{"compound": "OH/H-terminated Si0.5Ge0.5(100) (OH on Si and H on Ge of each dimer, alternating sides along the row)", "system": "surface Ge atom (bonded to H and 2 Ge, and to C of the adsorbate; 1.5 Å below the adsorbate-free surface's top heavy atom) beside reacted hexafluorobutadiene (inserted into a surface Ge-Si bond), coverage 0.82 per nm²", "method": "HSE06 ΔSCF on r2SCAN+rVV10 geometries", "remark": "its lab check passed, but had no case like this; one random arrangement of the alloy; a 3p hole stands in for the 3d one; other products may be lower", "binding energy Eb of the germanium 3d5/2 level with respect to the vacuum level of the surface without adsorbates (calibrated to one measured line) [eV]": 34.06, "binding energy offset of the germanium 3d5/2 photoemission peak from the substrate's own peak [eV]": 0.64}
{"compound": "bare Ge(100), with buckled dimers (p(2×2))", "system": "surface Ge atom (bonded to H and 3 Ge; 0.4 Å below the adsorbate-free surface's top heavy atom) beside the adsorbed product of the step H2S → SH* + H* (H2S dissociates at a bond to H), coverage 0.78 per nm²", "method": "PBEsol ΔSCF on r2SCAN+rVV10 geometries", "remark": "its lab check passed, but had no case like this; a 3p hole stands in for the 3d one; the product may have lower forms", "binding energy Eb of the germanium 3d5/2 level with respect to the vacuum level of the surface without adsorbates (calibrated to one measured line) [eV]": 33.96, "binding energy offset of the germanium 3d5/2 photoemission peak from the substrate's own peak [eV]": 0.14}